Calculated properties

Within r2SCAN+rVV10, a free-standing (110) film of 7 cation layers cut from rock salt (Fm-3m) GaN (bare) (remark: not checked against measurements; unsure, as the film's gap is nearly or fully closed in r2SCAN+rVV10; it may have no barrier to the lower form; only metastable) is found to have a relative energy (vs. this slab's lowest-energy structure found) of 386 meV per cation.